DFT results

With HSE06 with spin–orbit coupling, we obtain for electrons in In2Te2Se in Cc a maximum power factor per unit relaxation time (PF/τ) for Seebeck magnitudes ≥ 100 μV/K at 300 K of 1.6 ×10¹⁰ W/(m K² s) and a maximum power factor per unit relaxation time (PF/τ) for Seebeck magnitudes ≥ 100 μV/K at 600 K of 31 ×10¹⁰ W/(m K² s).